Computed values

Calculations on Ba3Sr3As2PBr3 in Cm (+3.6% biaxial strain in the (010) plane) with PBEsol yield an energy relative to the unstrained cell of 14.16 meV/atom and a mean in-plane stress, positive in tension of 1.750 GPa.

Calculations on TiNbWAl in P4mm (at 5 GPa) with HSE06 yield a lowest optical phonon at the zone centre (negative if imaginary) of 153.2 cm⁻¹.

Calculations on Zn3CdSeS3 in Amm2 with LDA yield an energy of formation of -0.76 eV per atom.

With PBEsol, we obtain for La2AuZn3 intermetallic in Pmm2 a volume of 22.0 Å³ per atom.

With PET-MAD-S 1.6 (machine-learned potential), we obtain for BaCaCu2P2 in P-3m1 a bulk modulus of 68 GPa.

Calculations on SrCr2C2 in I4/mmm with HSE06 yield a density of states within about 0.2 eV of the Fermi level of 0.221 states/eV per atom, a spin polarisation near the Fermi level of 5.71 %, a shear modulus (Hill average) of 51.11 GPa, a Young's modulus (Hill average) of 129.3 GPa, an elastic constant C11 of 271.5 GPa and an elastic constant C12 of 29.05 GPa.

With PET-OMat-S (machine-learned potential), we obtain for Ti3Cu4 intermetallic in I4/mmm (under biaxial strain of +2% in the (001) plane, other dimensions fixed) a lowest optical phonon at the zone centre (negative if imaginary) of 105.8 cm⁻¹.

Calculations on CrCu5 intermetallic in Cmmm with PBEsol (remark: not the ground state) yield an energy of formation of 0.18 eV per atom.

With SevenNet-0 (machine-learned potential), we obtain for Y2ZnIn3 intermetallic in Cm a volume of 24.2 Å³ per atom.

Calculations on yttrium indium gallium nitride (Y2In2GaN5) in R-3m with MS-PBEl yield a mean electron mass of 0.14 electron masses.

With r2SCAN, we obtain for barium hafnium platinum oxide (Ba2HfPtO6) in Fm-3m a computed smallest direct gap of 2.005 eV.

With r2SCAN, we obtain for Sr2Hf3O8 in C2/m (at 1.5 GPa) a static permittivity of 13.8.

With HISS, we obtain for magnesium lead mercury telluride (MgPb2HgTe4) in Pm a computed smallest direct gap of 1.316 eV.

Experiment gives Tl2S (R-3) a band gap of 1.0 eV (approximate). Calculations on Tl2S in P-3m1 with r²SCAN+SOC yield a computed band gap of 0.00 eV.

With HSE06, we obtain for ZrTi2Nb6 intermetallic in Fmmm a volume of 18.3 Å³ per atom.

Calculations on cesium rubidium gold bromide (CsRbAuBr) in F-43m with PET-MAD-S 1.6+D3(BJ) (machine-learned potential) yield a shear modulus (Hill average) of 3.52 GPa, a Young's modulus (Hill average) of 9.31 GPa, an elastic constant C11 of 19.81 GPa, an elastic constant C12 of 3.35 GPa, an elastic constant C44 of 1.82 GPa and a Poisson's ratio (Hill average) of 0.324.